Simulation summary

chalcopyrite silver aluminium selenide, under biaxial strain of +3% in the (110) plane, other dimensions fixed; PET-MAD-S 1.6 (machine-learned potential); lowest q = 0 optical phonon frequency ν_opt (minus sign if imaginary): 38.08 1/cm
Mg₂Cd₄Se₃Te₃ (No. 156); GGA-PBEsol; lattice parameter a: 4.418 Å; lattice parameter c: 21.61 Å; mass per unit volume: 5.081 g/cc; mean nearest-neighbour distance: 2.659 Å; minimum distance from Te to its nearest neighbors: 2.746 Å; d_max from Te to its first coordination shell: 2.808 Å
ZrTi₂MoSi₈ (No. 21), uniaxial strain ε = -1.2% along [001]; GGA-PBE; average volume per atom: 14.5 A^3/atom
Sr₂TiSnO₆ (No. 123); PBE0; theoretical E_g: 4.11 eV